Simulation summary

When W3Ta2Ge2Si8 (C2, no. 5) is calculated with r2SCAN+rVV10, the volume per atom is 14.0 Å3/atom.